[HISS] near-interface V_Si in a SiO2/Si0.75Ge0.25(001) stack (Si0.75Ge0.25 strained to Si), in Si0.75Ge0.25, 3.5 Å off interface 1, site with 1 Ge and 3 Si bonds, E_F − E_VBM(Si0.75Ge0.25) = 0, Si as reservoir (remark: one site in one model; a nearby site is lower; a lower state of another sort isn't counted; includes a wider rearrangement of the stack; not checked against measurements): formation energy (q = 0) = 4.40 eV